DFT results

Within r2SCAN+rVV10, the band of the antisymmetric N-H stretch of hydrogen-bonded NH3 bonded to Al (3 modes per cell) on (3 NH$_{2}$ + NH$_{3}$)/AlN(0001) with one adsorbate atop every surface Al (1.0 nm² cell) (remark: the slab has an unscreened polarization field) is found to have a harmonic freq. (intensity-weighted avg.) of 3316 1/cm and a harmonic wavenumber ν̃ of the deuterated analogue (D instead of H) of 2442 1/cm.

Within r2SCAN-D4//ωB97X-D3(BJ), gaseous MoO(Me-amd)2 (name: bis(N,N'-dimethylacetamidinato)oxomolybdenum) (remark: not checked against measurements; the ion is at best metastable; a dipole-bound anion wouldn't show in this basis) is found to have an EA_ad of -0.33 eV.

the gas-phase dissociation Te(vinyl)⁺ → Te + C2H3⁺ was studied in ωB97M-V//ωB97X-D3(BJ) (remark: not checked against measurements), where its reaction energy for dissociation at 0 K equals 2.84 eV.

Within HSE06-D3(BJ)//r2SCAN+rVV10, the reaction O-H* + MoCl5 → O-MoCl4* + HCl at a full inhibitor layer of 3-hexyne (bound by hexyne + H* → C6H11*; 2.7 per nm²), less one molecule per cell, on amorphous MoO$_{3}$ surface bearing 4.1 OH groups per square nanometer, a model of the native oxide on Mo metal (1.46 nm² cell) (remark: not checked against measurements; one patch of a glass that a learned potential made) is found to have a reaction energy from the separated reactants to the separated products of -0.34 eV.

polar orthorhombic (Pca21) ZrO2 with Sr on 3.12% of the cation sites and compensating vacancies on 1.56% of the O sites ((001) film at +1% biaxial strain, one quasi-random Zr31SrO63 cell, uniform polarization reversal with oxygen crossing the cation planes, through Pbcm) was studied in r²SCAN (remark: the same calculation in r2SCAN+rVV10 missed its lab check; real films switch at far lower fields), where its intrinsic coercive field for forward switching, from the steepest slope of the energy path equals 15.3 MV/cm and its ideal coercive field from the steepest point of the switching energy profile, backward equals 15.2 MV/cm.

Within r²SCAN, SiC in P6$_{3}$mc (4H polytype, in compression along [0001], other stresses relaxed) is found to have a lowest vibrational frequency of a small supercell strained 18% in compression (rigid translations removed, imaginary shown as negative) of 4.19 THz, a lowest vibrational frequency of a small supercell strained 21.5% in compression (rigid translations removed, imaginary shown as negative) of 4.47 THz and a lowest vibrational frequency of a small supercell strained 22% in compression (rigid translations removed, imaginary shown as negative) of 4.26 THz.

the gas-phase dissociative ionization e⁻ + BiPh3 → BiPh2⁺ + Ph + 2 e⁻ was studied in PBE0-D3(BJ)//ωB97X-D3(BJ) (remark: not checked against measurements), where its 0 K thermochemical threshold energy equals 9.25 eV.

gaseous SnClI2 (name: chlorodiiodotin) was studied in binary-encounter-Bethe (BEB) theory on Hartree-Fock orbitals with an ωB97M-V threshold (remark: not checked against measurements), where its maximum total electron ionization cross section σ$_{max}$ equals 16.9 Å² and its electron energy at the ionization cross section maximum equals 56 eV.